Calculated properties

Within DFT-PBEsol, a neutral O interstitial in Lu2O2S (P-3m1) (30-atom cell, from the pure elements) is found to have a formation energy of -0.24 eV.
A neutral Zn vacancy in Mg4Zn3 (R-3) (28-atom cell, Zn-rich) was studied in PET-OMAD-S (machine-learned potential), where its formation energy equals 0.45 eV.
A neutral aluminum vacancy (site 3 of 4) in GaAl4N5 (Cm) (relative to the pure elements, supercell of 50 atoms) was studied in SevenNet-l3i5 (machine-learned potential), where its formation energy equals 9.58 eV.
Within r2SCAN+SOC, a neutral barium vacancy (site 4 of 4) in Ba4Au3Al (Pmm2) (relative to the pure elements, supercell of 32 atoms) (remark: doubtful: it includes the strain energy of another functional's geometry) is found to have a formation energy of 1.80 eV.
Within BEEF-vdW, a neutral germanium self-interstitial in La3Pt4Ge2 (C2/m) (relative to the pure elements, supercell of 27 atoms) (remark: doubtful: it includes the strain energy of another functional's geometry) is found to have a formation energy of 0.64 eV.
A neutral indium vacancy (site 1 of 2) in In3Al2N5 (R-3m) (relative to the pure elements, supercell of 40 atoms) was studied in TM (remark: doubtful: it includes the strain energy of another functional's geometry), where its formation energy equals 4.22 eV.
Within hybrid DFT (HSE06), a neutral gold vacancy (4-fold site) in Ba2Au3Sn4Ge (P-4m2) (relative to the pure elements, supercell of 30 atoms) (remark: doubtful: it includes the strain energy of another functional's geometry) is found to have a formation energy of 1.14 eV.
Within DFT-PBEsol, a neutral molybdenum vacancy in MoPtNi2 (I4/mmm) (relative to the pure elements, supercell of 32 atoms) is found to have a formation energy of 1.28 eV.
Within DFT (r2SCAN), a neutral oxygen vacancy (next to 2 Cr) in Sr3TiCr2O9 (P3m1) (relative to the pure elements, supercell of 45 atoms) (remark: doubtful: it includes the strain energy of another functional's geometry) is found to have a formation energy of 2.23 eV.
A neutral Hf-on-Pt antisite in MgHfPtZn (F-43m) (32-atom cell, from the pure elements) was studied in r2SCAN+SOC (remark: doubtful: it includes the strain energy of another functional's geometry), where its formation energy equals 4.62 eV.
Neutral antisite yttrium on the indium sublattice in Y4In2O (I4/mmm) (relative to the pure elements, supercell of 35 atoms) was studied in DFT (r2SCAN), where its formation energy equals 3.61 eV.
Within MACE-MPA-0 (machine-learned potential), a neutral selenium vacancy (site 3 of 6) in Rb2Si2Se5 (C2/c) (relative to the pure elements, supercell of 36 atoms) is found to have a formation energy of 1.32 eV.
Within DFT-PBEsol, a neutral selenium vacancy (site 4 of 7) in Cd6Zn2SSe7 (P3m1) (relative to the pure elements, supercell of 48 atoms) is found to have a formation energy of 2.46 eV.
Within DFT (r2SCAN), a neutral B interstitial in W3MoN4 (Pmn21) (32-atom cell, from the pure elements) (remark: doubtful) is found to have a formation energy of 2.13 eV.
A neutral Sb interstitial in Sc5Sb4Se (Immm) (30-atom cell, from the pure elements) was studied in hybrid DFT (HSE06) (remark: doubtful: it includes the strain energy of another functional's geometry), where its formation energy equals 3.06 eV.
Within DFT (r2SCAN), a neutral O vacancy (site 1 of 3) in CaNb2O6 (C2/m) (36-atom cell, from the pure elements) is found to have a formation energy of 6.37 eV.
Within r2SCAN+rVV10, a neutral Te vacancy (site 3 of 5) in W3MoS3Te5 (P1) (24-atom cell, from the pure elements) is found to have a formation energy of 2.55 eV.
Within DFT-PBEsol, a neutral boron interstitial in Y3GeTe2 (P-3m1) (relative to the pure elements, supercell of 24 atoms) is found to have a formation energy of 2.62 eV.
A neutral fluorine vacancy in vanadium(III) oxyfluoride (P41212) (relative to the pure elements, supercell of 24 atoms) was studied in DFT-PBEsol, where its formation energy equals 5.39 eV.
A neutral palladium vacancy in RhPdCuIn (F-43m) (relative to the pure elements, supercell of 32 atoms) was studied in MACE-MPA-0 (machine-learned potential), where its formation energy equals 1.15 eV.
A neutral copper interstitial in Mg2CdZn5O8 (R3m) (relative to the pure elements, supercell of 48 atoms) was studied in WC (remark: doubtful: it includes the strain energy of another functional's geometry), where its formation energy equals 2.12 eV.
Within DFT-PBEsol, a neutral helium interstitial in ScCuSnS3 (P21/m) (relative to the pure elements, supercell of 36 atoms) is found to have a formation energy of 1.02 eV.
Within hybrid DFT (HSE06), neutral antisite gold on the silver sublattice in AuAg (P-3m1) (Au-rich environment, 36 atoms per supercell) (remark: doubtful: it includes the strain energy of another functional's geometry) is found to have a formation energy of -0.11 eV.
A neutral palladium vacancy in YPd4Ga8 (C2/m) (relative to the pure elements, supercell of 26 atoms) was studied in DFT-PBEsol, where its formation energy equals 1.42 eV.
A neutral niobium vacancy in ScNbSi (P4/nmm) (relative to the pure elements, supercell of 24 atoms) was studied in rSCAN (remark: doubtful: it includes the strain energy of another functional's geometry), where its formation energy equals 2.30 eV.
Within DFT-PBEsol, neutral antisite phosphorus on the cobalt sublattice in BaCo2P2O8 (R-3) (relative to the pure elements, supercell of 52 atoms) is found to have a formation energy of 1.42 eV.
A neutral gallium self-interstitial in Ga8Te3SeS4 (P1) (relative to the pure elements, supercell of 32 atoms) was studied in rVV10, where its formation energy equals 0.91 eV.
Neutral antisite phosphorus on the indium sublattice (site 4 of 4) in In7NP6 (Imm2) (relative to the pure elements, supercell of 28 atoms) was studied in vdW-DF-C09 (remark: doubtful: it includes the strain energy of another functional's geometry), where its formation energy equals 1.41 eV.
A neutral rubidium vacancy in CsRbCdHgSb2 (P3m1) (relative to the pure elements, supercell of 24 atoms) was studied in SevenNet-0 (machine-learned potential), where its formation energy equals 1.33 eV.
A neutral calcium vacancy (4-fold site) in Ca5Sn3H (Fmmm) (relative to the pure elements, supercell of 36 atoms) was studied in r2SCAN+SOC (remark: doubtful: it includes the strain energy of another functional's geometry), where its formation energy equals 2.70 eV.
Within hybrid DFT (HSE06), a neutral copper vacancy (next to 1 Au, 1 Cu and 6 Sn) in CoAu2Cu3Sn6 (P3m1) (relative to the pure elements, supercell of 36 atoms) (remark: doubtful: it includes the strain energy of another functional's geometry) is found to have a formation energy of 0.44 eV.
Neutral antisite aluminum on the indium sublattice in MgInAl (P4/nmm) (relative to the pure elements, supercell of 54 atoms) was studied in DFT-PBEsol, where its formation energy equals 0.30 eV.